Calculations on interstitial O atom in the vicinity of the a-Al<sub>2</sub>O<sub>3</sub>/a-InGaZnO<sub>4</sub> interface (d = 1.5 Å from interface 1 into a-InGaZnO<sub>4</sub>, bonding: 1 O (q = +2), 1 Al + 1 Ga (q = -2), E<sub>F</sub> = VBM of a-InGaZnO<sub>4</sub>, reference: molecular O<sub>2</sub>) with HSE06 (remark: one site in one model; includes a wider rearrangement of the stack; not converged with the cell's size; not checked against measurements) yield a formation energy, charge state +1 of -0.29 eV.

Calculations on SiHSiH adsorbed on Ru(10-11) with rev-vdW-DF2 (remark: this method missed its lab check; an adsorbate has partly split) yield an E<sub>f</sub> (vs. SiH<sub>4</sub>(g), H<sub>2</sub>(g)) of -4.75 eV.

Calculations on H(ads) on Rh(111) predosed with H to 6.0 atoms per nm² (surface cell area 1.01 nm²) with RPBE//rev-vdW-DF2 (remark: the same calculation in rev-vdW-DF2 missed its lab check on clean surfaces) yield a formation energy referenced to gas-phase H<sub>2</sub> of -0.32 eV and a change in E<sub>ads</sub> with respect to the pristine surface (positive = less strongly bound) of 0.05 eV.

With rev-vdW-DF2, we obtain for cyclic C(CC)CCH(O)CCHCH adsorbed on the Mo(111) surface (remark: this method missed its lab check) an E<sub>f</sub> [CH<sub>4</sub>(g)/H<sub>2</sub>O(g)/H<sub>2</sub>(g) reference] of 7.64 eV.

With HSE06, we obtain for N_O in amorphous In-Ga oxide (In:Ga = 3:1) (replacing O that was bonded to In at 2.13, 2.21, 2.31 and 2.64 Å, Fermi energy at the conduction band edge, with respect to ½N<sub>2</sub> and ½O<sub>2</sub>) (remark: a learned potential made the glass; not checked against measurements, and a related check on crystals missed; one site in one model) a formation energy of the defect in the +1 charge state of 5.38 eV and a formation energy of the defect in the -1 charge state of 4.39 eV.

Calculations on CH3NC adsorbed on Cu(111) with optB88-vdW//rev-vdW-DF2 (remark: the same calculation in rev-vdW-DF2 missed its lab check) yield an E<sub>f</sub> [CH<sub>4</sub>(g)/NH<sub>3</sub>(g)/H<sub>2</sub>(g) reference] of 3.12 eV.

Calculations on F_i in amorphous InGaZnO<sub>4</sub> (fluoride when the charge is -1, F bridging Ga, Zn and Zn at 1.93, 2.01 and 2.29 Å respectively, Fermi level at the CB minimum, chemical potential set by ½F<sub>2</sub>) with HSE06 (relaxed in HSE06) (remark: a learned potential made the glass; not checked against measurements; one site in one model) yield a formation energy of the defect in the -1 charge state of -3.53 eV.

Calculations on the cyclic surface species cyclo[CH(SiI)CHCHCHCH] on the mixed nickel/silicon-terminated NiSi(111) face with r²SCAN+rVV10//rev-vdW-DF2 (remark: the same calculation in rev-vdW-DF2 missed its lab check) yield a formation energy (gas-phase reference states: HI, SiH<sub>4</sub>, CH<sub>4</sub>, H<sub>2</sub>) of 3.61 eV.

Calculations on Mo(N(CH<sub>3</sub>)<sub>2</sub>)3(ads) on Mo<sub>3</sub>Si(110) (Si termination) with rev-vdW-DF2 (remark: this method missed its lab check) yield a formation energy relative to Mo(s), CH<sub>4</sub>(g), NH<sub>3</sub>(g) and H<sub>2</sub>(g) of 3.78 eV.

With optB88-vdW//rev-vdW-DF2, we obtain for SiBrN(CH<sub>3</sub>)<sub>2</sub>* on Si-terminated TaSi<sub>2</sub>(10-12) (remark: the same calculation in rev-vdW-DF2 missed its lab check) a ΔE<sub>f</sub> (references: CH<sub>4</sub>(g), NH<sub>3</sub>(g), SiH<sub>4</sub>(g), HBr(g), H<sub>2</sub>(g)) of -0.76 eV.

Calculations on a missing silicon atom near the interface of pseudomorphic Si<sub>0.5</sub>Ge<sub>0.5</sub> on Si(001) (0.7 Å into the Si from interface 1, at a site bonded to 1 Ge + 3 Si, Fermi level at the VBM of Si0.5Ge0.5, against Si) with HSE06 (remark: one site in one model; a nearby site is lower; a lower state of another sort isn't counted; not checked against measurements) yield a formation energy, charge state 0 of 3.84 eV.

With DD-PBE0, we obtain for Cl_O in amorphous Ga-Zn oxide (Ga:Zn = 1:1) (relative to half a molecule each of Cl<sub>2</sub> and O<sub>2</sub>, electron chemical potential at the CBM, O site with original nearest neighbours Ga at 1.83, 1.84 Å and Zn at 1.98 Å) (remark: a learned potential made the glass; not checked against measurements; one site in one model) a formation energy of the defect in the +1 charge state of 3.54 eV.

Calculations on RhF adsorbed on Al/Rh-terminated RhAl(110) with RPBE//rev-vdW-DF2 (remark: the same calculation in rev-vdW-DF2 missed its lab check) yield a formation energy (reference species: Rh(s), HF(g), H<sub>2</sub>(g)) of 0.67 eV.

With DD-PBE0, we obtain for F_O in amorphous In-Ga oxide (In:Ga = 1:5) (at an O site with original Ga–O bond lengths of 1.85, 1.85 and 1.89 Å, E<sub>F</sub> at the CBM, referenced to ½F<sub>2</sub> and ½O<sub>2</sub>) (remark: a learned potential made the glass; not checked against measurements; one site in one model; the ion has left its site, so it's more like an interstitial near a neutral vacancy) a formation energy of the defect in the -1 charge state of 0.39 eV.

With HSE06, we obtain for a water interstitial (H2O or 2 OH) in amorphous In-Ga-Zn oxide of atomic ratio In:Ga:Zn = 1:4:1 (at a site beside a void where it rests at charge 0 as two hydroxyls, with O bonded to Ga at 1.97 Å, In at 2.19 Å, and O bonded to Ga at 1.97 Å, Ga at 2.04 Å, Zn at 2.44 Å, Fermi level at the conduction band minimum, against water vapour) (remark: a learned potential made the glass; not checked against measurements, and a related check on crystals missed; without dispersion; one site in one model; includes a lasting rearrangement of the glass) a formation energy of the defect in the 0 charge state of -0.51 eV.

Calculations on O at an interstitial site in amorphous In-Ga oxide (In:Ga = 1:2 at. ratio) (site hosting a peroxide anion at net defect charge 0, cation–O distances 1.95 Å (Ga) and 2.18 Å (In) for one atom, 2.14 and 2.15 Å (both In) for the other, electron chemical potential at the CBM, ½O<sub>2</sub> reference state) with DD-PBE0 (remark: a learned potential made the glass; not checked against measurements, and a related check on crystals missed; one site in one model) yield a formation energy of the defect in the 0 charge state of 0.57 eV.

Calculations on cobalt–CH<sub>3</sub>CH(CH<sub>3</sub>)NC(CH<sub>2</sub>)NCH(CH<sub>3</sub>)CH<sub>3</sub> fragment on the Si-terminated CoSi<sub>2</sub>(111) surface with r²SCAN+rVV10//rev-vdW-DF2 (remark: the same calculation in rev-vdW-DF2 missed its lab check) yield a formation energy relative to Co(s), CH<sub>4</sub>(g), NH<sub>3</sub>(g) and H<sub>2</sub>(g) of 6.51 eV.

Calculations on atomic C adsorbed on Al/Sc-terminated Al3Sc(111) precovered with 13.8 Al per nm² (1.16 nm² cell) with r²SCAN+rVV10//rev-vdW-DF2 (remark: the same calculation in rev-vdW-DF2 missed its lab check on clean surfaces) yield an E<sub>f</sub> (vs. CH<sub>4</sub>(g), H<sub>2</sub>(g)) of 1.38 eV.

With HSE06, we obtain for a substitutional nitrogen impurity (N_O) in amorphous In-Ga-Zn-O of composition In:Ga:Zn = 1:2:1 (relative to half a molecule each of N<sub>2</sub> and O<sub>2</sub>, electron chemical potential at the CBM, O site with original nearest neighbours Ga at 1.84, 1.87 Å and Zn at 2.33 Å) (remark: a learned potential made the glass; not checked against measurements, and a related check on crystals missed; one site in one model) a formation energy of the defect in the +1 charge state of 5.57 eV and a formation energy of the defect in the -1 charge state of 3.77 eV.

Calculations on CH<sub>3</sub>CCHCCH<sub>2</sub> on Al-terminated θ-CuAl<sub>2</sub>(001) with optB88-vdW//rev-vdW-DF2 (remark: the same calculation in rev-vdW-DF2 missed its lab check) yield an E<sub>f</sub> (vs. CH<sub>4</sub>(g), H<sub>2</sub>(g)) of 4.27 eV.

With RPBE//rev-vdW-DF2, we obtain for CNH adsorbed on the Co/Si-terminated CoSi(100) surface (remark: the same calculation in rev-vdW-DF2 missed its lab check) an E<sub>f</sub> [CH<sub>4</sub>(g)/NH<sub>3</sub>(g)/H<sub>2</sub>(g) reference] of 2.12 eV.

Calculations on an interstitial N<sub>2</sub> molecule in a-InZnO with In:Zn = 1:1 (site next to a void, relaxing at q = 0 to an N<sub>2</sub> molecule with no N–metal bonds, Fermi level at the CBM, referenced to gas-phase N<sub>2</sub>) with HISS (remark: a learned potential made the glass; not checked against measurements; without dispersion; one site in one model) yield a formation energy of the defect in the 0 charge state of 1.01 eV.

Calculations on Ti(CH3CH(CH3)O)(CH3C(CH3)O) adsorbed on Si-terminated C54-TiSi2(111) with optB88-vdW//rev-vdW-DF2 (remark: the same calculation in rev-vdW-DF2 missed its lab check) yield a formation energy relative to Ti(s), CH<sub>4</sub>(g), H<sub>2</sub>O(g) and H<sub>2</sub>(g) of 1.14 eV.

Calculations on the CH<sub>2</sub> adsorbate on Ir(211) with r²SCAN+rVV10//rev-vdW-DF2 (remark: the same calculation in rev-vdW-DF2 missed its lab check) yield an E<sub>f</sub> (vs. CH<sub>4</sub>(g), H<sub>2</sub>(g)) of 0.05 eV.